Compound; Space group; System; Functional; Remark; Result
GeSi2; P21/m; neutral Ge vacancy (next to 2 Ge and 2 Si), 48-atom cell; LDA; doubtful; "net spin moment of the cell 0.213 μB; largest spin moment on one atom 0.020 μB"
BaW2O6; C2/m; V substituting for W, 1 in 8; r2SCAN+rVV10; doubtful: it includes the strain energy of another functional's geometry; substitution energy -0.62 eV